Calculated properties

HgCd7Te8 [F-43m] was studied in Boltzmann equation in r²SCAN+rVV10, where its ratio of maximum to minimum directional lattice thermal conductivity at 300 K from the Boltzmann transport equation with the r2SCAN functional equals 1.00, its r2SCAN BTE phonon thermal conductivity κ_ph in the direction of poorest heat conduction at 300 K equals 1.79 W m⁻¹ K⁻¹, its mean relative phonon linewidth at 300 K (BTE, r2SCAN) equals 3.40 % and its mean κ_lat at T = 300 K obtained by solving the phonon Boltzmann equation with r2SCAN force constants equals 1.79 W m⁻¹ K⁻¹.